Computed values

| Formula | Case | Method | Remark | Energy of molecular adsorption, with negative values meaning bound [eV] |
|---|---|---|---|---|
| pristine TiN(100) | H2 adsorbed on a full inhibitor layer of hexafluoroacetylacetone (enol) (bound by Hhfac → C5HO2F6* + ½ H2; 2.8 per nm²), in-plane cell area 1.78 nm² | rev-vdW-DF2//r2SCAN+rVV10 | r2SCAN+rVV10 missed its lab check on layers' densities and losses | -0.17 |
| methylated amorphous SiO2 (a model of SiOCH), with 2.8 Si-CH3 and 1.4 OH per nm² | dimethylamine adsorbed on a full inhibitor layer of (dimethylamino)trimethylsilane (bound by SiMe3(NMe2) + H* → SiC3H9* + C2H7N; 0.7 per nm²), 1.45 nm² cell | HSE06-D3(BJ)//r2SCAN+rVV10 | r2SCAN+rVV10 missed its lab check on layers' densities and losses; one patch of a glass that a learned potential made; the slab may have a lower form | -0.38 |
| distorted bare cubic TaN(100) surface | tetrakis(dimethylamido)hafnium adsorbed, in-plane cell area 1.54 nm² | RPBE//r2SCAN+rVV10 | not checked against measurements; a structure isn't fully relaxed; includes a rearrangement of the surface; its electronic state is in doubt; the ideal slab's distortion is peculiar to this cell | -0.31 |
| a-HfO2 with a surface OH coverage of 6.7 per nm² | (cyclopentadienyl)trimethoxohafnium adsorbed on a full inhibitor layer of butanethiol (bound by BuSH + OH* → C4H9S* + H2O; 3.3 per nm²), in-plane cell area 1.19 nm² | HSE06-D3(BJ)//r2SCAN+rVV10 | not checked against measurements; one patch of a glass that a learned potential made | -0.77 |
| clean (0001) facet of Ru | HfCl4 adsorbed on a full inhibitor layer of butylsilane (bound by SiH3(nBu) → SiC4H10* + H2; 6.3 per nm²), less one molecule per cell,, in-plane cell area 1.57 nm² | optB88-vdW//r2SCAN+rVV10 | not checked against measurements; the reference layer relaxed to a lower form | -0.53 |
| clean (110) facet of W | tetrakis(dimethylamido)hafnium adsorbed on a full inhibitor layer of phenol (bound by phenol → C6H5O* + ½ H2; 2.7 per nm²), less one molecule per cell,, in-plane cell area 1.48 nm² | r2SCAN+rVV10 | not checked against measurements; its electronic state is in doubt | -1.10 |
| Si0.5Ge0.5(100)-(2×1) slab with one H adsorbed on each atom of the surface dimers | tricarbonyl(2,3-dimethylbutadiene)ruthenium adsorbed, in-plane cell area 1.22 nm² | ωB97M-V//r2SCAN+rVV10 | not checked against measurements; one random arrangement of the alloy | -0.70 |
| bare Cu(111) | tricarbonyl(trimethylenemethane)ruthenium adsorbed on a full inhibitor layer of (dimethylamino)dimethyl(octyl)silane (bound by SiMe2(nOct)(NMe2) → SiC12H28N* + ½ H2; 1.3 per nm²), 1.48 nm² cell | r2SCAN+rVV10 | not checked against measurements | -0.59 |